First-principles data

## ferroelectric orthorhombic hafnium(IV) oxide, substitutional carbon impurity at the oxygen site neighboring a substitutional scandium impurity at the hafnium site, charge 0, spin 1/2, on the O site with 3 Hf at a mean 2.10 Å, about C1 symmetry, nucleus: Hf with 6 O at 2.09 to 2.36 Å and 1 C at 2.21 Å, 2.21 Å from the atom with the most spin
DD-PBE0 on HSE06 geometries results
remark: this charge is never the stable one; the electron may be partly the host's own
Voronoi spin population of the atom: 0.045 electrons